With r²SCAN, we obtain for Na8Bi7SbO24 (0001) in R3 a surface formation energy of 0.30 J m-2.
Calculations on LiBaCu (001) in P4/nmm with r²SCAN yield a surface formation energy of 0.25 J m-2.
Calculations on the (110) surface of KB3SeO7 in P21/c with r²SCAN (remark: perhaps lowered by a distortion) yield a surface formation energy of 0.39 J m-2.
Calculations on MgCu3 (02-21) in R3m with r²SCAN yield a surface formation energy of 1.45 J m-2.
With r²SCAN, we obtain for Sc2ZrRe3Os2 (10-11) in R-3m a surface formation energy of 2.49 J m-2.
Calculations on ArXe35 (11-22) in P-6m2 with r2SCAN+rVV10 yield a surface formation energy of 0.07 J m-2.
Calculations on Na2Zr7N10 (51-1) in C2/m with r²SCAN yield a surface formation energy of 1.17 J m-2.
Calculations on Lu2TeSIBr (10-2) in P21/m with r²SCAN yield a surface formation energy of 0.12 J m-2.
With r2SCAN+U, we obtain for Hf2TiO6 (311) in Pbcn a surface formation energy of 1.32 J m-2.
With r²SCAN, we obtain for hexagonal PtSn (10-10) a surface formation energy of 1.03 J m-2.
With r²SCAN, we obtain for HoGa2 (11-22) in P6/mmm a surface formation energy of 1.28 J m-2.
With r²SCAN, we obtain for YNiTl (201) in Pmma (nonmagnetic calculation) a surface formation energy of 1.10 J m-2.
Calculations on ordered In0.2Ga0.8Sb (510) in Cmc21 with r²SCAN yield a surface formation energy of 0.44 J m-2.
Calculations on RbHg4In2Ga3Se6S6 (1-10) in P1 with r²SCAN yield a surface formation energy of 0.29 J m-2.
With GGA-PBEsol, we obtain for beta-HfB2O5 (011) a surface formation energy of 1.11 J m-2.
Calculations on Ca2SnS4 (010) in Pbam with r2SCAN+rVV10 yield a surface formation energy of 0.72 J m-2.
With GGA-PBEsol, we obtain for Zr4NiGe (211) in I422 (nonmagnetic calculation) a surface formation energy of 1.87 J m-2.
With r²SCAN, we obtain for MgWO4 (110) in P-1 a surface formation energy of 0.43 J m-2.
Calculations on GdAl (031) in Pbcm with r²SCAN yield a surface formation energy of 1.21 J m-2.
Calculations on ordered Mg0.5Cd0.5Te (100) in P-4m2 with r2SCAN+rVV10 yield a surface formation energy of 0.42 J m-2.
Calculations on MgAl2GeAs4 (110) in Pmn21 with r2SCAN+rVV10 yield a surface formation energy of 0.80 J m-2.
Calculations on Hf2NiRuSb2 (112) in I-42d (nonmagnetic calculation) with r²SCAN (remark: may be polar) yield a surface formation energy of 1.82 J m-2.
With r2SCAN+rVV10, we obtain for alpha′-P4Se3 (102) in Pnma a surface formation energy of 0.14 J m-2.
With r²SCAN, we obtain for Gd3AlO (110) in Pm-3m a surface formation energy of 1.19 J m-2.